Simulation summary

aqueous Ge-Si scission with OH⁻ as the etching species (GeH$_2$(SiH$_3$)-SiH$_3$ cluster for SiGe) (with 3 extra water molecules treated explicitly, 1 mol L⁻¹ etchant, direct pathway involving no adduct) was studied in DLPNO-CCSD(T)/CBS//B3LYP-D4 plus ωB97M-V/SMD solvation (remark: this method missed its lab check; the change with temperature is unreliable; ωB97M-V's barriers for Ge and SiGe are far above those from measured etch rates), where its log10 of the Eyring rate constant per bond (s⁻¹) at 80 °C and 1 M etchant equals -7.3.
the aqueous cleavage of the Si-N bond of SiCl(OH)2-NHSiH3 (a cluster model of nitride with leftover Cl) by water (helped by H3PO4) (microsolvated by 3 extra waters, 1 mol/L etchant, associative route) was studied in LC-ωPBE-D3(BJ)/SMD//B3LYP-D4 (remark: this method missed its lab check; the change with temperature is unreliable; ωB97M-V's Si-N barriers are far below those from measured etch rates), where its log10 of the Eyring rate constant per bond (s⁻¹) at 80 °C and 1 M etchant equals 4.0 and its log10 of the Eyring rate constant per bond (s⁻¹) at 160 °C and 1 M etchant equals 3.7.
the aqueous oxidation of the Si-Si bond of Si(SiH3)2(OH)-SiH3 (a cluster model of silicon) by HOCl (3 further explicit waters, etchant at 1 mol/L, one-step oxidation) was studied in PBE0-D3(BJ)/SMD//B3LYP-D4 (remark: this method missed its lab check; the change with temperature is unreliable), where its log10 of the Eyring rate constant per bond (s⁻¹) at 80 °C and 1 M etchant equals 1.4.
Within r2SCAN-D4/SMD//B3LYP-D4, the aqueous cleavage of the Si-Si bond of Si(SiH3)(CH3)(OH)-SiH3 (a cluster model of silicon with carbon) by OH⁻ (3 further explicit waters, etchant at 1 mol/L, associative path) (remark: this method missed its lab check; the change with temperature is unreliable; B3LYP-D4 and ωB97M-V disagree, so the saddle may be misplaced) is found to have a log10 of the Eyring rate constant per bond (s⁻¹) at 80 °C and 1 M etchant of 3.3.
the aqueous-phase reaction of HF, aided by H$_3$O⁺, with the silicon nitride model compound Si(NH$_2$)$_3$-NH$_2$ to break the Si–N bond (3 extra explicit H2O, [preassociated etchant] = 1 M, associative mechanism) was studied in DLPNO-CCSD(T)/CBS//B3LYP-D4 plus ωB97M-V/SMD solvation (remark: this method missed its lab check; the change with temperature is unreliable; ωB97M-V's Si-N barriers are far below those from measured etch rates), where its log10 of the pseudo-first-order Eyring rate constant per bond in s⁻¹ at 80 °C and 1 mol/L preassociated etchant equals 8.5.
Within ωB97M-V/C-PCM//B3LYP-D4, the aqueous cleavage of the Si-Cl bond of SiH2(SiH3)-Cl (a cluster model of silicon after a halogen's etch) by acid hydrolysis with H3O⁺ (3 further explicit waters, etchant at 1 mol/L, associative path) (remark: this method missed its lab check; the change with temperature is unreliable; probably too high, as the hydronium must stay beside the bond) is found to have a log10 of the Eyring rate constant per bond (s⁻¹) at 80 °C and 1 M etchant of -0.7 and a log10 of the Eyring rate constant per bond (s⁻¹) at 160 °C and 1 M etchant of 0.0.
the reaction of HF with Hf(OH)$_3$–OHf(OH)$_3$ (model compound for HfO$_2$) that cleaves the Hf–O linkage in aqueous solution (3 additional explicit waters, etchant concentration 1 mol/L, via initial coordination of the entering group to the metal) was studied in LC-ωPBE-D3(BJ)/SMD//B3LYP-D4 (remark: this method missed its lab check; the change with temperature is unreliable; the metal has fewer neighbors than in many solids, so may react far more easily than its film; the metal may hold too few waters; ωB97M-V's barriers on metals are below measured ones; forms with a further bridge, which can be much lower, were left out), where its log10 of the Eyring rate constant per bond (s⁻¹) at 80 °C and 1 M etchant equals 4.2.
the breaking of the Ge-Si bond in a cluster model of SiGe, GeHF$_2$-SiH$_3$, on reaction with F⁻ in the aqueous phase (microsolvated by 3 extra waters, 1 mol/L etchant, associative route) was studied in ωB97M-V/C-PCM//B3LYP-D4 (remark: this method missed its lab check; the change with temperature is unreliable; B3LYP-D4 and ωB97M-V disagree, so the saddle may be misplaced; ωB97M-V's barriers for Ge and SiGe are far above those from measured etch rates), where its log10 of the Eyring rate constant per bond (s⁻¹) at 80 °C and 1 M etchant equals -8.5.
Within LC-ωPBE-D3(BJ)/SMD//B3LYP-D4, the aqueous cleavage of the Si-Br bond of Si(SiH3)3-Br (a cluster model of silicon after a halogen's etch) by water (helped by F⁻) (microsolvated by 3 extra waters, 1 mol/L etchant, associative route) (remark: this method missed its lab check; the change with temperature is unreliable; rough, as its top isn't a saddle) is found to have a log10 of the Eyring rate constant per bond (s⁻¹) at 80 °C and 1 M etchant of 6.9.
the aqueous cleavage of the Si-N bond of Si(NHSiH3)3-NH2 (a cluster model of silicon nitride) by H2SO4 (3 further explicit waters, etchant at 1 mol/L, its parts already together, associative path) was studied in r2SCAN-D4/SMD//B3LYP-D4 (remark: this method missed its lab check; the change with temperature is unreliable; ωB97M-V's Si-N barriers are far below those from measured etch rates), where its log10 of the pseudo-first-order Eyring rate constant per bond in s⁻¹ at 80 °C and 1 mol/L preassociated etchant equals 9.0 and its log10 of the pseudo-first-order Eyring rate constant per bond in s⁻¹ at 160 °C and 1 mol/L preassociated etchant equals 9.3.
Within r2SCAN-D4/SMD//B3LYP-D4, the aqueous cleavage of the Si-Si bond of SiH3-SiH3 (a cluster model of silicon) by F⁻ with NH4⁺ (3 further explicit waters, etchant at 1 mol/L, its parts already together, associative path) (remark: this method missed its lab check; the change with temperature is unreliable; rough, as its top isn't a saddle) is found to have a log10 of the pseudo-first-order Eyring rate constant per bond in s⁻¹ at 80 °C and 1 mol/L preassociated etchant of -3.3.
Within r2SCAN-D4/SMD//B3LYP-D4, the aqueous oxidation of the Si-H bond of SiH(GeH3)F-H (a cluster model of SiGe) by HO2⁻ (3 further explicit waters, etchant at 1 mol/L, multistep oxidation) (remark: this method missed its lab check; the change with temperature is unreliable) is found to have a log10 of the Eyring rate constant per bond (s⁻¹) at 80 °C and 1 M etchant of 8.5.
Within LC-ωPBE-D3(BJ)/SMD//B3LYP-D4, the HCl-induced splitting of the Si–N bond in a water-solvated silicon nitride cluster (Si(NHSiH$_3$)$_2$(OH)-NHSiH$_3$) (3 extra explicit H2O, [preassociated etchant] = 1 M, associative mechanism) (remark: this method missed its lab check; the change with temperature is unreliable; ωB97M-V's Si-N barriers are far below those from measured etch rates) is found to have a log10 of the pseudo-first-order Eyring rate constant per bond in s⁻¹ at 80 °C and 1 mol/L preassociated etchant of 4.5.
Within r2SCAN-D4/SMD//B3LYP-D4, the F⁻ pathway for Si–N cleavage of the SiO_xN_y model cluster Si(OSiH$_3$)(NH$_2$)$_2$-NHSiH$_3$ in water (microsolvated by 3 extra waters, 1 mol/L etchant, associative route) (remark: this method missed its lab check; the change with temperature is unreliable; ωB97M-V's Si-N barriers are far below those from measured etch rates) is found to have a log10 of the Eyring rate constant per bond (s⁻¹) at 80 °C and 1 M etchant of 1.0.
Within PBE0-D3(BJ)/SMD//B3LYP-D4, Ge–H bond rupture by F⁻(aq) in the Ge model cluster GeH(GeH$_3$)$_2$–H (1 further explicit water, etchant at 1 mol/L, direct path with no adduct) (remark: this method missed its lab check; the change with temperature is unreliable; with so few waters the separated reactants lie too high, so the etchant seems too reactive; ωB97M-V's barriers for Ge and SiGe are far above those from measured etch rates) is found to have a log10 of the Eyring rate constant per bond (s⁻¹) at 80 °C and 1 M etchant of -10.1.
the aqueous cleavage of the Ga-O bond of [Ga(OH)3-OSi(OH)3]⁻ (a cluster model of a silicate of Ga) by HF2⁻ (3 further explicit waters, etchant at 1 mol/L, a path on which the metal first binds the new group) was studied in r2SCAN-D4/SMD//B3LYP-D4 (remark: this method missed its lab check; the change with temperature is unreliable; continuum solvation is poor at so high a charge; the metal has fewer neighbors than in many solids, so may react far more easily than its film; the metal may hold too few waters; ωB97M-V's barriers on metals are below measured ones; forms with a further bridge, which can be much lower, were left out), where its log10 of the Eyring rate constant per bond (s⁻¹) at 80 °C and 1 M etchant equals 6.6.